Simulation summary

Compound, Space group, Case, Theory, Result, lab value
Cs3RbCl4, Cmmm, "neutral Cl interstitial, 32-atom cell", HSE03, computed widest gap near the Fermi level 3.481 eV; computed gap between filled and empty levels 1.726 eV; net spin moment of the cell 1 μB; largest spin moment on one atom 0.420 μB, -
spinel CdIn2O4, Fd-3m, -, HSE06@PBE, computed widest gap near the Fermi level 2.283 eV; computed gap between filled and empty levels 2.283 eV, -
La₂TaNbO₈, "P2, monoclinic", "neutral vacancy on the lanthanum sublattice (V_La) (site 2 of 2), 24-atom supercell", HSE06@PBE, computed widest gap near the Fermi level 2.754 eV; computed gap between filled and empty levels 2.130 eV; net spin moment of the cell 3 μB; largest spin moment on one atom 0.342 μB, -
Mo4S3Se3Te2, Pm, "neutral Te vacancy (site 1 of 2), 24-atom cell", r2SCAN+D3(BJ), computed widest gap near the Fermi level 0.290 eV; computed gap between filled and empty levels 0.290 eV, -
ScSbSeTe₂, -, isolated sheet, HSEsol, computed widest gap near the Fermi level 1.375 eV; computed gap between filled and empty levels 1.375 eV, -
Mg₂CdZnO₄, "P3m1, trigonal", -, HSE06+D4, computed widest gap near the Fermi level 2.469 eV; computed gap between filled and empty levels 2.469 eV, -
TiSiC₂, "P3m1, trigonal", "neutral vacancy on the carbon sublattice (V_C) (next to 3 Si and 1 Ti), 36-atom supercell", LDA, computed widest gap near the Fermi level 0.543 eV; computed gap between filled and empty levels 0.000 eV, -
rutile stannic oxide, "P4₂/mnm, tetragonal", "nitrogen-on-oxygen substitution (N_O), +2% (001) epitaxial strain, dopant fraction 1/16", PBEsol, computed widest gap near the Fermi level 0.812 eV; computed gap between filled and empty levels 0.812 eV, "undoped SnO2 (tetragonal, P42/mnm): band gap 3.6 eV"
HfSnS₄, "P3m1, trigonal", "phosphorus-on-sulfur substitution (P_S) (site 3 of 4), 6.25% P doping", PBEsol0, computed widest gap near the Fermi level 0.971 eV; computed gap between filled and empty levels 0.000 eV; net spin moment of the cell 1 μB; largest spin moment on one atom 0.252 μB, -
hexagonal lanthana, "P3̄m1, trigonal", "yttrium-on-lanthanum substitution (Y_La), substituted fraction x = 1/12", PBEsol, computed widest gap near the Fermi level 3.802 eV; computed gap between filled and empty levels 3.802 eV, undoped La2O3 (P-3m1): band gap 6.0 eV
MgZnCl₄, "P4̄m2, tetragonal", "gold-on-magnesium substitution (Au_Mg), substituted fraction x = 1/4", HSE06, computed widest gap near the Fermi level 2.957 eV; computed gap between filled and empty levels 1.274 eV; net spin moment of the cell 1 μB; largest spin moment on one atom 0.482 μB, -
CuAl5S8, F-43m, -, HSEsol, computed widest gap near the Fermi level 2.487 eV; computed gap between filled and empty levels 2.487 eV, -
GeSiO₄, "P2₁, monoclinic", "neutral vacancy on the oxygen sublattice (V_O) (site 2 of 4), 24-atom supercell", HSE06@PBE, computed widest gap near the Fermi level 5.578 eV; computed gap between filled and empty levels 5.578 eV, -
4H-zinc sulphide, -, "selenium-on-sulfur substitution (Se_S) (site 2 of 2), substituted fraction x = 1/16", mBJ, computed widest gap near the Fermi level 3.727 eV; computed gap between filled and empty levels 3.727 eV, "undoped ZnS (4H, P63mc): band gap 3.85 eV"
Pb₂SnI₆, "P3̄m1, trigonal", "tellurium-on-iodine substitution (Te_I) (site 1 of 3), substituted fraction x = 1/24", r2SCAN+rVV10, computed widest gap near the Fermi level 2.047 eV; computed gap between filled and empty levels 0.068 eV, -
sodium manganese dioxide, "P1̄, triclinic", "neutral vacancy on the manganese sublattice (V_Mn), 32-atom supercell", HSEsol, computed widest gap near the Fermi level 1.142 eV; computed gap between filled and empty levels 0.398 eV; net spin moment of the cell 5 μB; largest spin moment on one atom 3.715 μB, -